Simulation summary

Formula & Space group & Case & Functional & Remark & Relative energy ΔE with respect to the most favorable terrace site [eV] \\
\hline
Cu & Fm-3m & adsorbed atomic I on the (111) surface, unreconstructed, with the A step (close-packed, with a square microfacet), on the vicinal (557) surface with terraces 12.4 Å wide, one I per 7.6 Å of step, with I at the step, in an hcp hollow, bonded to 2 Cu of the step's edge and 1 Cu of the terrace & r2SCAN+rVV10 on rescaled PBEsol geometries & not checked against measurements & -0.22 \\
TiN & Fm-3m & adsorbed atomic C on the (100) surface, unreconstructed, with the step along [010], on the vicinal (501) surface with terraces 10.5 Å wide, one C per 8.4 Å of step, with C in the terrace's middle, bonded to 1 N of the terrace & RPBE on rescaled PBEsol geometries & not checked against measurements; a single point with large forces left, so relaxing it would change the energy; the surface rearranges with the guest at the step, so a lower structure may exist & 0.00 \\